1. Cu3Au-type MnPt3, Pd-for-Pt substitution (Pd_Pt), 1 out of 24: HSE DOS near EF (about ±0.4 eV) 0.494 states/eV per atom, DOS spin polarization near EF 5.26 %, total spin magnetic moment of the cell 41.26 μ_B, largest local magnetic moment (spin contribution) 4.351 μ_B
2. Ta4Pt5Zn in No. 123: vdW-DF2 DOS near EF (about ±0.4 eV) 0.522 states/eV per atom